clean (111) surface of copper, C atom (in C8H13Pt; bonded to H, 2 C and Pt; one of 4 alike) of the adsorbed product of the step Pt(MeCp)Me3 → Pt(MeCp)Me2* + Me*, adsorbed at an areal density of 1.14/nm² by r2SCAN ΔSCF on r2SCAN+rVV10 geometries (remark: not checked against measurements; the product may have lower forms) → initial-state part of the C 1s shift (relative to C bonded to H, 2 C and Pt in gaseous Pt(MeCp)Me3, C-C 1.43 Å, C-Pt 2.33 Å, after adding the adsorbate-free surface's work function) 1.46 eV
hydroxylated α-Al2O3(0001), with 15.3 bridging OH per nm², C atom (in a molecule with no bond to the surface; bonded to O and 2 C; one of 2 alike) of intact adsorbed acetylacetone (enol), coverage 0.73 per nm² by r2SCAN ΔSCF on r2SCAN+rVV10 geometries (remark: not checked against measurements) → initial-state part of the C 1s shift (relative to C bonded to O and 2 C in gaseous Hacac, C-O 1.25 Å, C-C 1.43 to 1.50 Å) 0.04 eV
(0001) surface of ruthenium with every fcc hollow occupied by one hydrogen atom, C atom (in a molecule with no bond to the surface; bonded to 2 C and S) of intact adsorbed PhSH, adsorbed at an areal density of 0.99/nm² by r2SCAN ΔSCF on r2SCAN+rVV10 geometries (remark: not checked against measurements) → initial-state part of the C 1s shift (relative to C bonded to 2 C and S in gaseous PhSH, after adding the adsorbate-free surface's work function) 0.64 eV
clean (110) surface of tungsten, C atom (bonded to 3 H and C) of intact adsorbed BuNH2, adsorbed at an areal density of 0.88/nm² by r2SCAN ΔSCF on r2SCAN+rVV10 geometries (remark: not checked against measurements) → initial-state part of the C 1s shift (relative to C bonded to 3 H and C in gaseous BuNH2, after adding the adsorbate-free surface's work function) 1.04 eV